DFT results

r2SCAN+U predicts that Ga₄FeCuO₈ (I4̄m2, tetragonal) has a computed band gap of 0.00 eV. PBEsol+U gives Nb₂LiO₅ (P1̄, triclinic) (remark: without LO-TO splitting) a top zone-centre optical mode of 808 cm^-1. r²SCAN predicts that MoIr3 (P63/mmc) has a net magnetic moment μ of 0.00 μ_B/atom. r²SCAN predicts that AgLaOTe (P4/nmm, tetragonal) has a lattice thermal conductivity along the most conductive direction at 300 K (r2SCAN) of 1.72 W m⁻¹ K⁻¹. G₀W₀@HSE06 with spin-orbit coupling predicts that SbAs₃Te₆ (P2₁/m, monoclinic) has an E_inv (G0W0, negative for inverted bands) of 0.66 eV and a G0W0 class margin of 0.66 eV. r²SCAN predicts that WGeAs (C2/m, monoclinic) has a rigidity modulus of 113 GPa and a Young modulus of 276 GPa. rev-vdW-DF2 predicts that Ga₂Sm₂Te (R3̄m, rhombohedral) (remark: 4f moments left out) has a net magnetic moment μ of 0.00 μ_B/atom. r²SCAN gives Ca₂Ge₃O₈ (311̄) (C2/m, monoclinic) a valence band maximum below the vacuum level of 6.77 eV. r2SCAN with the coupling to phonons gives Sr8PdN4 (R-3m) an electronic heat capacity coefficient calculated with r2SCAN, after any correction for spin-orbit interaction of 8.66 mJ/(mol K²). r²SCAN gives Ag3Au2Sn (Fddd) an enthalpy of formation of -0.03 eV atom⁻¹. r²SCAN predicts that EuGe2-type BaSi₂ has a 300 K resistivity of 8-nm-wide square nanowires from r2SCAN, corrected for spin-orbit interaction where applicable of 58.2 μΩ·cm, a τ_Drude(300 K) of 12.7 fs, a Ziman resistivity ρ_e-ph at T = 77 K (r²SCAN plus SOC correction, if any) of 4.02 μΩ·cm, an unscreened plasma frequency ω_p from the r²SCAN functional of 3.45 eV, a relative increase in electron-phonon resistivity with temperature at 300 K in r²SCAN (spin-orbit correction included, if any) of 0.386 % per K and a maximum-to-minimum directional resistivity ratio from r2SCAN with any spin-orbit coupling correction of 1.74. AMSET without the carriers' screening of phonons (r2SCAN's bands fitted to HSE06's, with spin-orbit coupling) predicts that Cd4ZnTe5 (R3m) has a polar optical phonon (POP) fraction of intrinsic hole scattering at 600 K of 94 %, a p-type power factor anisotropy at 600 K (AMSET, best-axis peak over worst-axis value at the same doping) of 1.5, an AMSET best-axis power factor S²σ at optimal hole doping at 600 K of 10.4 μW/(cm K²), an AMSET electrical conductivity at 600 K for a hole concentration of 10¹⁹ cm⁻³ of 33 S/cm and an AMSET-calculated mobility at 600 K for a hole concentration of 10¹⁹ cm⁻³ of 20 cm² V⁻¹ s⁻¹.